V_O with 2 N substituted for 2 adjacent O near the amorphous SiO2/amorphous InGaZnO4 interface (model 2), 6.6 Å from interface 1 on the amorphous InGaZnO4 side by r2SCAN (remark: one site in one model; one charge is only metastable; the glass itself may hold the carrier; involves a charge at which two N have bonded as N2 or its anion; the defect moves or rebonds away from this site; includes a wider rearrangement of the stack; an unsure charge correction; the same calculation in HSE06 missed its lab check) -> +6/+2 CTL referenced to the VBM of amorphous InGaZnO4 1.59 eV
O vacancy next to 2 substitutional N on 2 neighboring O sites, near the interface of amorphous Al2O3 on amorphous InGaZnO4, 2.4 Å from interface 1 on the amorphous InGaZnO4 side by TASK (remark: one site in one model; involves a charge at which two N have bonded as N2 or its anion; a nearby site is lower; a lower state of another sort isn't counted; the defect moves or rebonds away from this site; includes a wider rearrangement of the stack; the same calculation in HSE06 missed its lab check) -> +5/+4 CTL referenced to the VBM of amorphous InGaZnO4 1.47 eV
Mg_Ga point defect close to the interface of amorphous HfO2 on amorphous InGaZnO4, 3.1 Å from interface 1 on the amorphous InGaZnO4 side by HSE06 (remark: one site in one model; a metastable level; includes a wider rearrangement of the stack; this method missed its lab check) -> 0/-1 CTL referenced to the VBM of amorphous InGaZnO4 1.22 eV